Within DD-r²SCANH with spin-orbit coupling, spinel sodium tungstate is found to have a computed energy gap of 8.87 eV.
Pb2Sb2Te5 [P-3m1] was studied in r2SCAN meta-GGA, where its formation energy per atom equals -0.23 eV atom⁻¹.
RuC3O3I2 [C2/m] was studied in r²SCAN+rVV10, where its magnetic moment per atom equals 0.00 μB/atom.
Within r²SCAN+rVV10, orthorhombic silver indium selenide is found to have a density ρ of 5.72 g/cm3, an energy relative to competing phases of -15 meV/atom and a cohesive energy per atom of 3.30 eV atom⁻¹. Experimentally, AgInSe2 (I-42d) has a cohesive energy of 3.122 eV per atom (mass spectrometry). Experimentally, AgInSe2 (chalcopyrite, I-42d) has a density of 5.81 g/cm³ (X-ray).
CaBaAsF [P4/nmm] (start: HSE06) was studied in G0W0@HSE06, where its lowest direct QP gap from one-shot GW starting from HSE06 equals 3.20 eV and its minimum direct gap minus fundamental gap (G0W0 on HSE06) equals 0.23 eV.
P2BrCl7 [Cm] was studied in r²SCAN+D4, where its formation energy per atom equals -0.74 eV atom⁻¹.
Within r2SCAN meta-GGA, intermetallic Y2MgCu2 [P4/mbm] is found to have a modulus of rigidity of 12.6 GPa and an elastic modulus (E) of 35 GPa.
Within an optimally tuned hybrid (PBE-based, with a spin-orbit correction), Hg2SiO4 [I41/a] is found to have a computed Eg^dir − Eg (optimally tuned hybrid) of 0.35 eV.
ZrK2Si3O9 [P63/m] was studied in r2SCAN meta-GGA, where its magnetic moment per atom equals 0.00 μB/atom.
Within r2SCAN meta-GGA, Eu3Lu3O2N4 [P4/mmm] (remark: the magnetic order is undecided) is found to have a magnetic moment per atom of 0.00 μB/atom.
Lu2B4O12C2 [P-1] was studied in DD-r²SCANH with spin-orbit coupling, where its computed energy gap equals 7.11 eV.
Within r2SCAN meta-GGA, silver palladium chloride (Ag2PdCl6) [P-31m] is found to have a V/N of 26.2 A^3/atom.
AgZn2AlTe4 [I-42m] was studied in r2SCAN meta-GGA, where its density ρ equals 5.43 g/cm3, its energy relative to competing phases equals 5 meV/atom and its cohesive energy per atom equals 2.81 eV atom⁻¹.
BeMnO2 [P-4m2] (compare: mixture) was studied in RPBE, where its V0 (RPBE) equals 9.63 A^3/atom, its RPBE formation energy equals -1.872 eV atom⁻¹ and its maximum atomic moment m_max at the RPBE level equals 3.55 Bohr magnetons.
YLiTeSe [R3m] was studied in r2SCAN meta-GGA, where its magnetic moment per atom equals 0.00 μB/atom.
silver magnesium tin telluride (Ag4MgSnTe4) [P4mm] was studied in HSEsol, where its V/N equals 24.3 A^3/atom.
Ta2SeI6 [P-1] (gap: HSE06, wavelength: 589, thickness: 500) was studied in r²SCAN+rVV10, where its computed Kane energy parameter of the lowest vertical band-to-band transition equals 0.07 eV.
Within r²SCAN+rVV10, Na3AsS3 (sodium thioarsenite) [R3c] is found to have a density ρ of 2.65 g/cm3, an energy relative to competing phases of 12 meV/atom and a cohesive energy per atom of 3.25 eV atom⁻¹. In experiments on Na3AsS3 (P213), the density is 2.47 g/cm³.
AcCmO3 [Pnma] was studied in r2SCAN meta-GGA, where its largest atom-resolved magnetic moment equals 6.35 Bohr magnetons, its μ_0M_s equals 0.00 T and its min(E_non-FM) − EFM equals -10 meV per magnetic atom.
AgSe3I [Pmna] was studied in r²SCAN+rVV10, where its density ρ equals 5.50 g/cm3, its energy relative to competing phases equals -10 meV/atom and its cohesive energy per atom equals 2.66 eV atom⁻¹.
PdClF [Pmn21] (start: r²SCAN) was studied in spin-polarised G0W0@r²SCAN, where its energy of the lowest unoccupied d state above the CBM (G0W0 from r2SCAN) equals 0.00 eV.
Within r2SCAN meta-GGA, potassium gadolinium ruthenium phosphide (KGdRu4P4) [P4/mmm] is found to have a largest atom-resolved magnetic moment of 7.04 Bohr magnetons, a μ_0M_s of 0.00 T, a Fermi-level spin polarization magnitude of 0.0 % and a min(E_non-FM) − EFM of -3 meV per magnetic atom.
Within r²SCAN+U, Ca2CoTeO6 [P21/c] is found to have a formation energy per atom of -2.25 eV atom⁻¹.
Sn4Ta2O9 [P3m1] was studied in r²SCAN+rVV10, where its magnetic moment per atom equals 0.00 μB/atom.
Within r2SCAN meta-GGA, InBi (indium bismuthide) [F-43m] is found to have a density ρ of 6.97 g/cm3, a cohesive energy per atom of 2.43 eV atom⁻¹ and a density of states at the Fermi level of 0.023 per eV per atom.
sodium tantalum telluride (Na3TaTe4) [P-43m] was studied in r²SCAN+rVV10, where its V/N equals 51.8 A^3/atom.
Within DFT (PBE), intermetallic Y5Pd2Pb [I4/mcm] is found to have a V/N of 26.5 A^3/atom.
BaCu2O3 [I41/amd] was studied in a test of r²SCAN's magnetic order (no splitting calculated), where its mean AM spin splitting at the HSE06 level equals 0.000 eV.
Within r2SCAN meta-GGA, intermetallic Hf3Zr [R3m] is found to have a density ρ of 11.45 g/cm3, a cohesive energy per atom of 6.14 eV atom⁻¹ and a density of states at the Fermi level of 1.13 per eV per atom.
CsPbBr3 (cesium lead bromide) [Pmmn] was studied in an optimally tuned hybrid (PBE-based, with a spin-orbit correction), where its computed Eg^dir − Eg (optimally tuned hybrid) equals 0.15 eV.
Within r2SCAN meta-GGA, intermetallic Y7Fe16Co6 [Fm-3m] is found to have a formation energy per atom of -0.04 eV atom⁻¹.
Within HSE06 hybrid DFT, Cs3(OH)3·2H2O [Cm] is found to have a computed energy gap of 5.82 eV.